Calculated properties

Within r²SCAN+rVV10, the band of the antisymmetric deformation of CH3 bonded to two Al (2 modes per cell) at the reacting site after the step O-SiMe3* + Al2Me6 → O-Al2Me5* + SiMe4 (earlier: SiMe3(NMe2) binds at O-H and loses NMe2 as HNMe2) on α-cristobalite SiO2(101) with 4.9 single silanols per nm² (1.6 nm² cell) (remark: such values missed their lab check in r2SCAN+rVV10; the product may have lower forms) is found to have a harmonic wavenumber of the band's lowest mode of 1408 cm-1 and a harmonic wavenumber of the band's highest mode of 1428 cm-1.
Within r²SCAN+rVV10, the band of the bend of OH bonded to two Al (mixed with the rock of CH3 bonded to Si; the 3rd highest in wavenumber of 3 such; 3 modes per cell) at the reacting site before the step O-SiMe3* + AlMe3 → O-AlMe2* + SiMe4 (earlier: SiMe3(NMe2) binds at O-H and loses NMe2 as HNMe2) on hydroxylated α-Al2O3(0001), with 15.3 bridging OH per nm² (1.4 nm² cell) (remark: such values missed their lab check in r2SCAN+rVV10) is found to have a harmonic wavenumber of the band's lowest mode of 824 cm-1, a harmonic wavenumber of the band's highest mode of 860 cm-1, a harmonic wavenumber (as seen by a field normal to the surface) of 857 cm-1 and a harmonic wavenumber (as seen by a field parallel to the surface) of 832 cm-1.
The band of the bend of OH bonded to two Hf (the 3rd highest in wavenumber of 6 such; 3 modes per cell) on amorphous HfO₂ with 6.7 OH/nm² (1.2 nm² supercell) was studied in r²SCAN+rVV10 (remark: such values missed their lab check in r2SCAN+rVV10; one small patch, and a learned potential made the glass), where its harmonic wavenumber of the band's lowest mode equals 783 cm-1, its harmonic wavenumber of the band's highest mode equals 825 cm-1, its harmonic wavenumber (as seen by a field normal to the surface) equals 796 cm-1 and its harmonic wavenumber (as seen by a field parallel to the surface) equals 801 cm-1.